DFT results

DFT (PBEsol) predicts that the (11-20) surface of SrRuNiO6 (P312) (10.0 Å film) (remark: doubtful) has an E_vac − E_VBM of 5.9 eV. r²SCAN+SOC predicts that the (110) surface of orthorhombic Pt3Au (Pmmm) (t_film = 6.9 Å) has a calculated band gap of 0.0 eV. DFT (LDA) gives the (001) surface of monoclinic CaLa2Ni4Ga2 (C2/m) (t_film = 8.0 Å) a density of states N(E) averaged over approximately E_F ± 0.2 eV of 0.656 states/eV per atom. HLE17 predicts that rhombohedral ZrTi2Ni9 (R-3m) has a density of states N(E) averaged over approximately E_F ± 0.4 eV of 0.419 states/eV per atom. DFT (r2SCAN) gives a phosphorus atom occupying a nitrogen lattice site (next to 3 Al and 1 Sc) in hexagonal ScGaAlN3 (P6_3mc) (1 of 18 replaced) a substitution energy of 1.7 eV. DFT (r2SCAN) predicts that In substituting for As in Cu3AsS4 (I-42m) (1 in 4) has a density of states N(E) averaged over approximately E_F ± 0.4 eV of 0.375 states/eV per atom. optB88-vdW gives the (10-11) surface of hexagonal ZrTi6Sb6 (P6/mmm) (t_film = 12.9 Å) a density of states N(E) averaged over approximately E_F ± 0.2 eV of 0.718 states/eV per atom. r²SCAN+SOC gives monoclinic Be3HgMgZnTe6 (Cm) (remark: doubtful: it includes the strain energy of another functional's geometry) an energy relative to the composition-weighted average of Be3HgZn2Te6 and Be3HgMg2Te6 in their P3m1 forms of 3.411 meV/atom.